DFT results

DFT (r2SCAN) gives P trapped at a vacancy of Si in WSi2 (space group I4/mmm) (P next to 5 W and 9 Si) (remark: rough, from a coarse k-mesh) a relaxation volume ΔV_rel of -0.5 Å3.
hybrid DFT (HSE06) gives a defect pair of a H interstitial and a Sr substitutional on Hf (H_i–Sr_Hf) in m-HfO2 (energetically preferred configuration in each charge state) (remark: the pair may not be bound; not checked against measurements) a V_rel (q = -3, EF = VBM) of 16.5 Å3, a relaxation volume in charge state -3 with the Fermi level at the conduction band minimum of 16.3 Å3, a ∂E^f/∂ε_biax, (001) plane, tensile ε > 0, q = -3, EF = VBM of -335 meV/% and a ∂E_form/∂ε for [100] uniaxial loading with free lateral relaxation, tensile strain positive, charge -3, Fermi energy at the VBM of -185 meV/%.
DFT (r2SCAN) gives a defect pair of an O vacancy and a N-on-O antisite (VO–NO) in sinoite (Si2N2O) (energetically preferred configuration in each charge state) (remark: not checked against measurements) a V_rel (q = -1, EF = VBM) of -4.4 Å3, a relaxation volume in charge state -1 with the Fermi level at the conduction band minimum of -15.0 Å3, a ∂E^f/∂ε_biax, (001) plane, tensile ε > 0, q = -1, EF = VBM of 110 meV/% and a ∂E_form/∂ε for [100] uniaxial loading with free lateral relaxation, tensile strain positive, charge -1, Fermi energy at the VBM of 68 meV/%.
hybrid DFT (HSE06) predicts that a defect pair of a substitutional S impurity and a substitutional N impurity (SSi–NSi) in Si-I (energetically preferred configuration in each charge state) has a relaxation volume ΔV_rel of the 0 charge state of -22.6 Å3, a slope of the defect formation energy versus biaxial strain in the (001) plane (tensile positive) for charge state 0 of 174 meV/%, a strain sensitivity of the defect formation energy under [110] uniaxial tensile stress, signed minimum over orientations (q = 0) of 9 meV/% and a strain sensitivity of the defect formation energy under [110] uniaxial tensile stress, signed maximum over orientations (q = 0) of 154 meV/%.
hybrid DFT (HSE06) predicts that a defect pair of a Ga interstitial and a B substitutional on Ga (Ga_i–B_Ga) in wurtzite GaN (energetically preferred configuration in each charge state) (remark: not checked against measurements) has a relaxation volume ΔV_rel of the 0 charge state of 15.7 Å3, a slope of the defect formation energy versus biaxial strain in the (001) plane (tensile positive) for charge state 0 of -284 meV/%, a strain sensitivity of the defect formation energy under [100] uniaxial tensile stress, signed minimum over orientations (q = 0) of -115 meV/% and a strain sensitivity of the defect formation energy under [100] uniaxial tensile stress, signed maximum over orientations (q = 0) of -59 meV/%.
DFT (r2SCAN) predicts that a defect pair of a Si vacancy and a P substitutional on Si (VSi–PSi) in ZrSiO4 (space group I41/amd, no. 141) (energetically preferred configuration in each charge state) (remark: not checked against measurements) has a V_rel (q = -3, EF = VBM) of 10.7 Å3, a relaxation volume in charge state -3 with the Fermi level at the conduction band minimum of -2.5 Å3, a ∂E^f/∂ε_biax, (001) plane, tensile ε > 0, q = -3, EF = VBM of -150 meV/%, a dE_f/dε for uniaxial stress ∥ [100] (ε > 0 in tension, q = -3, EF = E_VBM, min. over orientations) of -73 meV/% and a max ∂E_form/∂ε for [100] uniaxial stress, tension positive, maximum taken over orientations, charge state q = -3, εF = VBM of -70 meV/%.
DFT-PBEsol gives a Ga interstitial (Ga_i) in bixbyite Y2O3 (in the energetically most favorable arrangement on its migration route) (remark: not checked against measurements) a V_rel (q = +3, EF = VBM) of 16.1 Å3 and a relaxation volume in charge state +3 with the Fermi level at the conduction band minimum of 28.4 Å3.
DFT (r2SCAN) gives one added atom of sulfur in NiSi (space group Pnma, no. 62) (kick-out configuration on an Ni site) (remark: a host atom left its site as it relaxed; another form may be the real one; another form has nearly the same energy) a defect relaxation volume (192-site supercell) of 20.1 Å3, a nearest defect atom–Ni distance of 2.21 Å and a Bader charge on the S point-defect atom of -1.38 e.
DD-r2SCAN gives Hf on La's site next to N on O's site in hexagonal La2O3 (space group P-3m1) (in its lowest form at each charge) (remark: not checked against measurements) a V_rel (q = -1, EF = VBM) of -2.4 Å3 and a relaxation volume in charge state -1 with the Fermi level at the conduction band minimum of -2.9 Å3.
hybrid DFT (HSE06) gives a defect pair of a Si-on-N antisite and an Al substitutional on Si (SiN–AlSi) in beta-Si3N4 (energetically preferred configuration in each charge state) (remark: not checked against measurements) a V_rel (q = +2, EF = VBM) of 9.5 Å3, a relaxation volume in charge state +2 with the Fermi level at the conduction band minimum of 13.9 Å3, a ∂E^f/∂ε_biax, (001) plane, tensile ε > 0, q = +2, EF = VBM of -371 meV/%, a dE_f/dε for uniaxial stress ∥ [100] (ε > 0 in tension, q = +2, EF = E_VBM, min. over orientations) of -253 meV/% and a max ∂E_form/∂ε for [100] uniaxial stress, tension positive, maximum taken over orientations, charge state q = +2, εF = VBM of 88 meV/%.
DD-r2SCAN predicts that a defect pair of a Li substitutional on Mg and an Al substitutional on Mg (LiMg–AlMg) in rock-salt MgO (energetically preferred configuration in each charge state) (remark: not checked against measurements) has a relaxation volume ΔV_rel of the 0 charge state of -4.7 Å3, a (dE_f/dε_∥)_min over orientations, (001) biaxial strain, tension positive, q = 0 of 72 meV/%, an upper bound over defect orientations of the formation energy change per unit tensile biaxial strain in the (001) plane, defect charge 0 of 81 meV/%, a strain sensitivity of the defect formation energy under [110] uniaxial tensile stress, signed minimum over orientations (q = 0) of 32 meV/% and a strain sensitivity of the defect formation energy under [110] uniaxial tensile stress, signed maximum over orientations (q = 0) of 44 meV/%.
DFT-PBEsol predicts that a defect pair of a S vacancy and a N substitutional on S (VS–NS) in zinc-blende ZnS (space group F-43m, no. 216) (in the energetically most favorable arrangement on its migration route) (remark: not checked against measurements) has a V_rel (q = +1, EF = VBM) of -1.2 Å3 and a relaxation volume in charge state +1 with the Fermi level at the conduction band minimum of 7.6 Å3.
DD-r2SCAN predicts that Ga on Ge's site next to a vacancy of O in rutile GeO2 (space group P42/mnm) (in its lowest form at each charge) (remark: not checked against measurements) has a V_rel (q = -1, EF = VBM) of 3.4 Å3, a relaxation volume in charge state -1 with the Fermi level at the conduction band minimum of -5.0 Å3, a ∂E^f/∂ε_biax, (001) plane, tensile ε > 0, q = -1, EF = VBM of -150 meV/% and a ∂E_form/∂ε for [100] uniaxial loading with free lateral relaxation, tensile strain positive, charge -1, Fermi energy at the VBM of -39 meV/%.
hybrid DFT (HSE06) gives a defect pair of an Y substitutional on Al and a B substitutional on Al (YAl–BAl) in wurtzite AlN (energetically preferred configuration in each charge state) (remark: not checked against measurements) a V_rel (q = +1, EF = VBM) of 8.2 Å3, a relaxation volume in charge state +1 with the Fermi level at the conduction band minimum of 15.2 Å3, a ∂E^f/∂ε_biax, (001) plane, tensile ε > 0, q = +1, EF = VBM of -135 meV/%, a dE_f/dε for uniaxial stress ∥ [100] (ε > 0 in tension, q = +1, EF = E_VBM, min. over orientations) of -90 meV/% and a max ∂E_form/∂ε for [100] uniaxial stress, tension positive, maximum taken over orientations, charge state q = +1, εF = VBM of 37 meV/%.
DD-r2SCAN gives N on C's site next to N on C's site in 4H-SiC (space group P63mc) (in its lowest form at each charge) (remark: the pair may not be bound; not checked against measurements) a V_rel (q = +2, EF = VBM) of -5.4 Å3, a relaxation volume in charge state +2 with the Fermi level at the conduction band minimum of -4.4 Å3, a ∂E^f/∂ε_biax, (001) plane, tensile ε > 0, q = +2, EF = VBM of 64 meV/%, a dE_f/dε for uniaxial stress ∥ [100] (ε > 0 in tension, q = +2, EF = E_VBM, min. over orientations) of 22 meV/% and a max ∂E_form/∂ε for [100] uniaxial stress, tension positive, maximum taken over orientations, charge state q = +2, εF = VBM of 28 meV/%.
hybrid DFT (HSE06) predicts that Al on Si's site next to C on Si's site in alpha-quartz SiO2 (space group P3221) (in its lowest form at each charge) (remark: not checked against measurements) has a V_rel (q = -1, EF = VBM) of -19.7 Å3, a relaxation volume in charge state -1 with the Fermi level at the conduction band minimum of -36.5 Å3, a ∂E^f/∂ε_biax, (001) plane, tensile ε > 0, q = -1, EF = VBM of 62 meV/%, a dE_f/dε for uniaxial stress ∥ [100] (ε > 0 in tension, q = -1, EF = E_VBM, min. over orientations) of -7 meV/% and a max ∂E_form/∂ε for [100] uniaxial stress, tension positive, maximum taken over orientations, charge state q = -1, εF = VBM of 60 meV/%.
hybrid DFT (HSE06) gives a defect pair of a Zn vacancy and an Ag substitutional on Zn (VZn–AgZn) in wurtzite ZnO (space group P63mc, no. 186) (energetically preferred configuration in each charge state) (remark: not checked against measurements) a V_rel (q = -1, EF = VBM) of 2.9 Å3, a relaxation volume in charge state -1 with the Fermi level at the conduction band minimum of 0.3 Å3, a ∂E^f/∂ε_biax, (001) plane, tensile ε > 0, q = -1, EF = VBM of -36 meV/%, a dE_f/dε for uniaxial stress ∥ [100] (ε > 0 in tension, q = -1, EF = E_VBM, min. over orientations) of -35 meV/% and a max ∂E_form/∂ε for [100] uniaxial stress, tension positive, maximum taken over orientations, charge state q = -1, εF = VBM of 2 meV/%.
hybrid DFT (HSE06) predicts that a defect pair of a H interstitial and a Zn substitutional on Ga (H_i–Zn_Ga) in β-Ga2O3 (space group C2/m, no. 12) (energetically preferred configuration in each charge state) (remark: not checked against measurements) has a V_rel (q = +1, EF = VBM) of 6.8 Å3 and a relaxation volume in charge state +1 with the Fermi level at the conduction band minimum of 14.2 Å3.
DFT (r2SCAN) predicts that a defect pair of an Y substitutional on Zr and a Sc substitutional on Hf (YZr–ScHf) in HfZrO4 (space group Pc, no. 7) (ordered alloy, lowest-energy configuration for each charge state) (remark: the pair may not be bound; not checked against measurements) has a V_rel (q = -2, EF = VBM) of 7.9 Å3, a relaxation volume in charge state -2 with the Fermi level at the conduction band minimum of 3.8 Å3, a ∂E^f/∂ε_biax, (001) plane, tensile ε > 0, q = -2, EF = VBM of -119 meV/% and a ∂E_form/∂ε for [100] uniaxial loading with free lateral relaxation, tensile strain positive, charge -2, Fermi energy at the VBM of 15 meV/%.
hybrid DFT (HSE06) predicts that Cl on O's site next to Cl on O's site in α-Al2O3 (space group R-3c) (in its lowest form at each charge) (remark: not checked against measurements) has a V_rel (q = +2, EF = VBM) of 25.1 Å3, a relaxation volume in charge state +2 with the Fermi level at the conduction band minimum of 41.5 Å3, a ∂E^f/∂ε_biax, (001) plane, tensile ε > 0, q = +2, EF = VBM of -381 meV/%, a dE_f/dε for uniaxial stress ∥ [100] (ε > 0 in tension, q = +2, EF = E_VBM, min. over orientations) of -162 meV/% and a max ∂E_form/∂ε for [100] uniaxial stress, tension positive, maximum taken over orientations, charge state q = +2, εF = VBM of -113 meV/%.
hybrid DFT (HSE06) predicts that interstitial Ga in wurtzite BeO (space group P63mc) (in the lowest form on its migration path) (remark: a rival form or path lies close; not checked against measurements) has a V_rel (q = +1, EF = VBM) of 20.4 Å3 and a relaxation volume in charge state +1 with the Fermi level at the conduction band minimum of 28.4 Å3.
RPBE gives Y on Fe's site in bcc Fe (space group Im-3m) (remark: this method missed its lab check) a relaxation volume ΔV_rel of 15.8 Å3, a rate of change of formation energy with (110) in-plane biaxial tensile strain of -194 meV/% and a formation energy change per unit tensile strain under [100] uniaxial stress of -52 meV/%.
DD-r2SCAN predicts that a Sb substitutional on Ga (SbGa) in CuAu-I ordered InGaAs2 (space group P-4m2, no. 115) (ordered alloy, lowest-energy configuration for each charge state) (remark: not checked against measurements) has a V_rel (q = +2, EF = VBM) of 18.6 Å3, a relaxation volume in charge state +2 with the Fermi level at the conduction band minimum of 50.5 Å3, a ∂E^f/∂ε_biax, (001) plane, tensile ε > 0, q = +2, EF = VBM of -146 meV/% and a sensitivity of the formation energy to tensile strain along [100] of the tetragonal unit cell with transverse directions stress-free, charge state +2, EF = VBM of -72 meV/%.
DFT (r2SCAN) predicts that Cd on Ge's site in diamond-cubic Ge (space group Fd-3m) (in its lowest form at each charge) has a V_rel (q = -1, EF = VBM) of 11.1 Å3, a relaxation volume in charge state -1 with the Fermi level at the conduction band minimum of 3.6 Å3, a ∂E^f/∂ε_biax, (001) plane, tensile ε > 0, q = -1, EF = VBM of -65 meV/%, a dE_f/dε for uniaxial stress ∥ [110] (ε > 0 in tension, q = -1, EF = E_VBM, min. over orientations) of -57 meV/% and a max ∂E_form/∂ε for [110] uniaxial stress, tension positive, maximum taken over orientations, charge state q = -1, εF = VBM of -7 meV/%.